| compound | space group | theory | result | measured |
|---|---|---|---|---|
| CuAuWTe4 | P21/m | DFT (r2SCAN) | density 8.17 g/cm³; energy above competing phases 122 meV/atom; cohesive energy 3.47 eV/atom; states at Fermi level 0.47 per eV per atom | - |
| Sr2N | #227 | optB86b-vdW | density 3.75 g/cm³; energy above competing phases 29 meV/atom; states at Fermi level 0.23 per eV per atom | Sr2N (R-3m): density 3.547 g/cm³ (X-ray) |
| NiScO3 | #14 | r²SCAN+U | density 5.25 g/cm³; energy above competing phases 45 meV/atom | - |
| La2Si7C5N4F2 | #36 | DFT (r2SCAN) | density 4.51 g/cm³; energy above competing phases 23 meV/atom; cohesive energy 6.27 eV/atom | - |
| V7MnFe16Ga4Al4 | #139 | DFT (r2SCAN) | density 7.76 g/cm³; energy above competing phases 60 meV/atom; cohesive energy 4.42 eV/atom | - |
| ZnPtO3 | #148 | DFT (r2SCAN) | density 9.44 g/cm³; energy above competing phases 40 meV/atom; cohesive energy 4.15 eV/atom | - |
| AuSiP | #160 | DFT (r2SCAN) | density 6.98 g/cm³; energy above competing phases -115 meV/atom; cohesive energy 4.06 eV/atom | - |
| Y4Cr2NbSbO14 | #5 | r²SCAN+U | density 5.63 g/cm³; energy above competing phases 11 meV/atom | - |
| BaSr3Zn4Sn19 | #161 | r²SCAN+rVV10 | density 5.68 g/cm³; energy above competing phases 58 meV/atom; cohesive energy 3.24 eV/atom | - |
| ThVN3 | #15 | DFT (r2SCAN) | density 7.40 g/cm³; energy above competing phases -47 meV/atom; cohesive energy 6.50 eV/atom | - |
| LaSiN2H | Pca21 | DFT (PBEsol) | density 5.34 g/cm³; energy above competing phases -8 meV/atom | - |
| ZnGaSbTe | R3m | r²SCAN+rVV10 | density 5.63 g/cm³; cohesive energy 2.85 eV/atom | - |